At the ωB97M-V//r2SCAN+rVV10 level, the reaction O-[C4H12NSi]* + Hf(NMe2)4 → O-Hf(NMe2)3* + [C4H12NSi]NMe2* (Hf(NMe2)4 = tetrakis(dimethylamido)hafnium) at a full inhibitor layer of bis(dimethylamino)dimethylsilane (bound by SiMe2(NMe2)2 + H* → SiC4H12N* + C2H7N; 2.3 per nm²) on hydroxylated m-ZrO2(-111) slab carrying 4.5 bridging OH per nm² (cell footprint 1.33 nm²) (remark: not checked against measurements; from a constrained structure, not a true saddle; the reference layer relaxed to a lower form) shows an apparent activation energy relative to the separated reactants of 2.96 eV and an activation energy from the adsorbed state of 3.63 eV. According to rev-vdW-DF2, cyclo[C(CH2CH3)(SiH2)CHCHCHCH] adsorbed on Si-terminated CoSi2(111) has a maximum Si–H bond distance in the adsorbate of 1.51 Å. At the ωB97M-V//ωB97X-D3(BJ) level, the gas-phase dissociation Ru(chd)(CO)3⁺ → Ru(chd)(CO)2⁺ + CO (chd: 1,3-cyclohexadiene) (remark: not checked against measurements; far from the other functionals) shows a dissociation energy D_0 of 0.96 eV. At the DFT (r2SCAN) level, one added water molecule (whole or as two hydroxyls) in amorphous In-Ga-Zn oxide (In:Ga:Zn = 4:1:1) (Fermi level at the conduction band minimum, against water vapour) (remark: a learned potential made the glass; not checked against measurements, and a related check on crystals missed; without dispersion) shows a standard deviation over sites beside voids of the formation energy (charge 0, as two hydroxyls) of 0.37 eV and a standard deviation over sites beside voids of the formation energy (charge 0, as a whole molecule) of 0.27 eV. According to DFT (r2SCAN), an O atom (bonded to 2 In, 1 Ga and 1 Zn; to 2 In and 2 Zn without the defect; 2.67 Å from the defect) at interstitial H (charge -1; as H on metal; nearest metals In at 1.9 Å, Zn at 1.9 Å, Zn at 2.5 Å, In at 3.2 Å and In at 3.3 Å) in amorphous InGaZnO4 (cooled at 3 K/ps) (remark: not checked against measurements; a learned potential made the glass; usually not the lowest form at this charge; includes a lasting rearrangement of the glass; without the cell's charged background, about 0.2 eV higher per unit of positive charge; with the core hole its sign may differ) has an initial-state O 1s core-level shift (CLS) from the mean O binding energy in the defect-free film of -0.21 eV and an initial-state ΔBE(O 1s) vs. the same atom without the defect of -0.02 eV. At the DFT (r2SCAN) level, monoclinic (P21/c) Hf0.5Zr0.5O2 with Al on 3.12% of the cation sites and Ta on 3.12% of the cation sites (stress-free, one quasi-random Hf15Zr15AlTaO64 cell) (remark: not checked against measurements) shows an average high-frequency dielectric constant ε_∞ of 4.69. According to PBE0-D3(BJ), gaseous AlBr3 has a permanent electric dipole moment of 0.01 D, an energy of the highest occupied molecular orbital (HOMO) of -8.61 eV, a computed ΔE_HOMO-LUMO of 6.89 eV, a ZPE of 9.5 kJ mol⁻¹ and a S° at 298 K of 345 J/(mol K). According to ωB97X-D3(BJ), gaseous BH2OCH(CH3)2 has a permanent dipole moment of 1.92 D. According to r2SCAN + transition-state theory with a kT/h prefactor, an Si2=N• dangling bond near the Si2N2O/Si(001) interface (4.6 Å into the amorphous Si2N2O from interface 1, total charge 0, reaction: N-H + H′2 → N-H′ + HH′) (remark: one path at one site in one model; more than one step, with one saddle converged; not checked against measurements) has a base-10 logarithm of the zero-point-corrected forward rate in s⁻¹ at 125 °C of -6.2, a base-10 logarithm of the zero-point-corrected forward rate in s⁻¹ at 400 °C of 1.9, a log10 k_−1 (k_−1 in s⁻¹, reverse step, ZPE-corrected) at 125 °C of -6.2 and a log10 k_−1 (k_−1 in s⁻¹, reverse step, ZPE-corrected) at 400 °C of 1.8. According to DFT (r2SCAN), a Zn atom (bonded to 4 O; to 5 O without the defect; 3.18 Å from the defect) at an O vacancy holding two H (charge 0; as two H on metals; the missing O was bonded to 2 Ga and 1 Zn; nearest metals Zn at 1.9 Å, Ga at 1.9 Å, Ga at 2.1 Å, Ga at 3.0 Å and Ga at 3.1 Å) in amorphous indium gallium zinc oxide with an atomic ratio of In:Ga:Zn = 1:1:4 (remark: not checked against measurements; a learned potential made the glass; includes a lasting rearrangement of the glass; with the core hole its sign may differ) has an initial-state Zn 1s core-level shift (CLS) from the mean Zn binding energy in the defect-free film of -0.01 eV and an initial-state ΔBE(Zn 1s) vs. the same atom without the defect of 0.44 eV. According to DFT (r2SCAN), cleavage on the (100) plane of TaN (space group Fm-3m) (cut between atomic planes 2.20 Å apart, with Ta and N outermost on both sides) (remark: not checked against measurements; in r2SCAN the structure is unstable, or nearly so, even before it's strained; r2SCAN probably overstates the clean faces' magnetism) has a rigid decohesion energy (sum over both surfaces, no relaxation) of 3.74 J m-2, a theoretical cohesive strength for rigid-block separation of 36.8 GPa, a critical opening δ_c at peak cohesive stress of 0.3 Å and an ideal work of separation per severed bond (no relaxation) of 1.13 eV. According to ωB97M-V/SMD//B3LYP-D4, the first TS of the aqueous GaCl2(H2O)-SbH2 + HF reaction (Ga-Sb bond breaking, cluster model of GaSb) (3 further explicit waters, etchant at 1 mol/L, a path on which the metal first binds the new group; at this point: Ga-F forms and H transfer) has a Wiberg bond index (WBI) for the Ga-Sb bond to the departing group of 0.97, an IAO partial charge of the central Ga of 0.65 e, an IAO atomic charge on the departing Sb atom of 0.17 e and a Wiberg bond index of the forming Ga–F bond of 0.25. At the harmonic transition-state theory on rev-vdW-DF2 level, the reaction of adsorbed N2H4 with adsorbed Br to give adsorbed NH2NH and adsorbed HBr on Mo(110) pre-covered with 5.3 Br atoms per nm² (1.12 nm² of surface per periodic cell) (remark: this method missed its lab check on clean surfaces' barriers; the layer rearranges into a higher form than its reference, and a lower one may exist) shows a log10(k_rev/s⁻¹) at 300 °C, per site at unit coverages of 6.6. According to ωB97M-V//r2SCAN+rVV10, SiH2I2 adsorbed on bare bixbyite Y2O3(111) (coverage 0.52 per nm², intact) (remark: not checked against measurements; at best metastable, as a reacted form is lower in r2SCAN+rVV10) has an adsorption energy E_ads (negative = exothermic) of -0.73 eV. According to ωB97M-V//r2SCAN+rVV10, propane adsorbed on hydroxylated α-Al2O3(0001), with 15.3 bridging OH per nm² (coverage 0.73 per nm², intact) (remark: not checked against measurements) has an adsorption energy E_ads (negative = exothermic) of -0.37 eV. According to PBE0-D3(BJ), gaseous FeCl2 has a Fe-Cl internuclear separation (center-ligand) of 2.129 Å, an IAO charge on the central Fe of 1.23 e and a Bader charge of the central Fe atom of 1.25 e. At the r2SCAN-D4/SMD//B3LYP-D4 with 12 explicit outer waters level, the aqueous half-reaction [MoOCl2(OH)2(H2O)]⁻ + H⁺ + e⁻ ⇌ [MoCl2(OH)3(H2O)]⁻ (remark: the method's mean absolute error on like measurements is 0.30 V) shows an E° vs SHE of -0.22 V. At the r2SCAN + Boltzmann transport with a constant mean free path level, orthorhombic TiNiAs (space group Pnma) (r2SCAN-relaxed structure, b < a < c) (remark: this method missed its lab check; a component's sign depends on the scattering that is assumed; the bands' parts of the mean Hall coefficient nearly cancel, so unequal scattering could change even its sign) shows an ordinary R_H (B ∥ a, B → 0, 295 K) of 2.13 ×10⁻¹⁰ m³/C, an ordinary R_H (B ∥ b, B → 0, 295 K) of 0.750 ×10⁻¹⁰ m³/C, an ordinary Hall coefficient R_0 in the low-field limit (T = 295 K, H ∥ c, negative for electrons) of -0.053 ×10⁻¹⁰ m³/C and a direction-averaged ordinary low-field Hall coefficient R_H at 295 K (negative for electrons) of 0.942 ×10⁻¹⁰ m³/C. At the r2SCAN+rVV10 on rescaled rev-vdW-DF2 geometries level, Ta-doped Ru(0001) (one substitutional dopant, site 2.1 Å below the surface) (remark: the same calculation in rev-vdW-DF2 missed its lab check on pure metals) shows an E_sub (Ta replacing Ru, solid Ta and Ru as references) of -1.22 eV and a segregation energy relative to the equivalent site 4.2 Å below the surface (negative if this site is favored) of -0.54 eV. At the ωB97M-V//ωB97X-D3(BJ) level, the gas-phase dissociative electron attachment e⁻ + SiPh → Si⁻ + Ph (remark: not checked against measurements) shows a thermochemical threshold E_th(0 K) of 2.30 eV. At the r2SCAN+rVV10 level, Pt(MeCp)Me3 adsorbed on Ge(100)-(2×1), with one H on each dimer atom (coverage 0.78 per nm², intact) shows a substrate deformation energy E_def,sub of 0.01 eV, a distortion energy of the adsorbate, E_dist,ads of 0.02 eV, an interaction term of the adsorption energy, with adsorbate and surface in their deformed geometries of -0.56 eV and a ΔE_c,nl on adsorption (nonlocal dispersion term) of -0.46 eV. According to r2SCAN on r2SCAN+rVV10 geometries, the reaction Si-O + H2 → Si-H + H-O of one molecule with one Si-O bond in BPSG with an atomic ratio B:P:Si = 3:2:14 (modeled as Si28B6P4O75) (for one representative 1.62 Å Si–O bond, attacked Si coordinated by 4 O, leaving O by 2 Si, Si–O–Si angle 143°) (remark: the same calculation in r2SCAN+rVV10 missed its lab check on reaction energies; the glass is a bond-switching model) has a Δ_rE relative to the infinitely separated molecule and glass, negative if exoergic of 1.44 eV. According to HSE06-D3(BJ)//r2SCAN+rVV10, the reaction H(g) + Cl* → HCl(g) (abstraction by a radical) at a surface Si atom on Cl-terminated Si(001)-(2×1) with one subsurface P atom directly below the reaction site (cell cross-section 2.36 nm² parallel to the surface) (remark: not checked against measurements; its electronic state is in doubt) has an adsorption energy of the reactant before it reacts (negative values mean binding) of -0.02 eV, a reaction energy from separated reactants to separated products of -1.26 eV and a reaction energy from separated reactants to adsorbed products, before desorption of -1.41 eV. According to hybrid DFT (HSE06), a substitutional arsenic impurity in cubic carbon (space group Fd-3m) (lowest-energy structure taken separately for each charge) has a diagonal component of the isotropic elastic dipole tensor, P_11 = P_22 = P_33 (charge state +1, E_F at VBM, positive for lattice expansion) of 31.8 eV.